Crystal, System, Method, Remark, "Core-level F 1s binding energy (from the vacuum level of the adsorbate-free surface, calibrated to one measured line) [eV]"
bare GaN (10-10) substrate, "F atom (bonded to Si; one of 2 alike) of intact adsorbed SiF4, coverage 1.01 per nm²", PBEsol ΔSCF on r2SCAN+rVV10 geometries, "its lab check passed, but had no case like this; partly dissociated, with a bond stretched by over 18%", 691.45